* ZnCd$_3$Hg$_6$S$_4$Te$_6$ [Pm, #6]: HSE06 (remark: doubtful: it includes the strain energy of another functional's geometry) energy of mixing from Cd2Hg3S2Te3 and Zn2Hg3S2Te3 in the R3m structure -7.592 meV/atom
* ZnCdHg$_3$S$_2$Te$_3$ [Pm, #6]: HSE06 (remark: doubtful: it includes the strain energy of another functional's geometry) energy of mixing from Cd2Hg3S2Te3 and Zn2Hg3S2Te3 in the R3m structure -0.603 meV/atom